Calculated properties

WC (10-10)/InGaSb2 (001) [zincblende (100)] junction
functional: r2SCAN+rVV10
shortest distance across the interface: 2.13 Å
interface dipole: 1.10 eV

Mo (100) on a Sr3GeO (010) substrate
functional: r2SCAN+rVV10 with HSE06 band edges
remark: this method failed a lab check: a barrier's change between two metals on one substrate
Schottky barrier to the conduction band: 0.69 eV
Schottky barrier to the valence band: -0.03 eV

Ti2O (01-11) on a GdInO3 (11-20) substrate
functional: r2SCAN+rVV10 with HSE06 band edges
remark: this method failed a lab check: a barrier's change between two metals on one substrate; 4f levels left out
Schottky barrier to the conduction band: 0.08 eV
Schottky barrier to the valence band: 3.46 eV

CaF2 (110)/Mg2Sn (110) junction
functional: r2SCAN+rVV10
interfacial work of separation: 0.72 J/m2
shortest distance across the interface: 2.02 Å
interface dipole: -2.97 eV

Sr4P2O (001)/Ag3PS4 (100) junction
functional: r2SCAN+rVV10
interfacial work of separation: 0.97 J/m2
shortest distance across the interface: 2.36 Å
interface dipole: -0.61 eV

Cl in Mo at 500 K
functional: DFT-r2SCAN
solute segregation energy at the strongest trapping site: -3.056 eV
solute misfit volume: 0.450 Å³

WSSe monolayer (S side down) on a ZrSiTe electrode
functional: r2SCAN+rVV10
unrelaxed W_sep: 0.289 J/m2
interlayer spacing at the contact: 3.498 Å
contact work function: 4.907 eV
vacuum level shift on adding the 2D layer: -0.643 eV

PtIn2 contact on Si (001)
functional: DFT-r2SCAN
interface energy per unit area: 0.62 J/m2

ZrNCl monolayer on a Ti3C2Cl2 electrode
functional: r2SCAN+rVV10
unrelaxed W_sep: 0.234 J/m2
interlayer spacing at the contact: 3.271 Å
contact work function: 4.541 eV
vacuum level shift on adding the 2D layer: 0.254 eV

Fm-3m Cu(111) on C2/m Ga2O3(100)
functional: r2SCAN+rVV10
remark: this method failed a lab check: work of separation
interfacial work of separation: 0.82 J/m2

PrMg (110)/CrN (100) junction
functional: r2SCAN+rVV10
remark: this method failed a lab check: work of separation
interfacial work of separation: 2.08 J/m2

InGaAs2–a-Si0.6La0.4O1.8 interface
functional: DFT-r2SCAN
remark: a learned potential made the glass; this method failed its lab check
dielectric film density: 4.076 g/cm^3
electronic contribution to the insulator's dielectric constant: 2.962

Y5Ge3 contact on Si (001)
functional: r2SCAN with HSE06 band edges
Schottky barrier to the conduction band: 0.06 eV
Schottky barrier to the valence band: 1.06 eV

YSi contact on Si (001), with C segregation
functional: r2SCAN with HSE06 band edges
remark: this method failed its lab check
Schottky barrier to the conduction band: 0.30 eV
Schottky barrier to the valence band: 0.82 eV

V3B4 (001)/CsPbF3 (100) junction
functional: r2SCAN+rVV10
remark: this method failed a lab check: work of separation
interfacial work of separation: 1.49 J/m2

Mo3V/a-Al2O3
functional: DFT-r2SCAN
remark: a learned potential made the glass
work function Φ of the detached electrode: 3.984 eV
rigid work of separation: 2.421 J/m2